Simulation summary

[r2SCAN] YMnNi (Imma): density = 6.58 g/cm³, energy above competing phases = 28 meV/atom, cohesive energy = 4.23 eV/atom, states at Fermi level = 0.55 per eV per atom